First-principles data

Formula, Space group, System, Functional, Result
δ-MoN, P63mc, -, PBE, "near-Fermi-level density of states (DOS, window half-width ≈ 0.4 eV) 0.402 states/eV per atom"
ordered Ga₀.₂₅Al₀.₇₅N, #8, (001) in-plane biaxial strain of -1.5%, r2SCAN, electron effective mass m* 0.29 mₑ
Ge₂MoNbSi₆W₂, #6, (001) in-plane biaxial strain of -2%, PBEsol, atomic volume 13.6 Å³ per atom
Ga₂InO₆Y, #8, uniaxial [100] strain of -1.2%, PET-OMAD-S (machine-learned potential), atomic volume 12.2 Å³ per atom
Zr3MnO8, Fmm2, -, PBE+U, lattice constant a 6.796 Å; b 7.544 Å; lattice constant c 10.45 Å
AsMn2SbO6, R3m, -, PBE, atomic volume 13.2 Å³ per atom
Ba2ZrTaO6, P4/mmm, -, PBE, elastic stiffness constant C33 307.2 GPa; elastic stiffness constant C44 76.89 GPa; ν_H 0.265; polycrystalline longitudinal sound velocity 6.213 km s⁻¹; isotropic aggregate V_S 3.512 km s⁻¹; elastic-constant Debye temperature T_D 475.4 K
WMoS4, Pmma, at 2 GPa, PBE+D3(BJ), directionally averaged hole effective mass (harmonic mean) 0.622 mₑ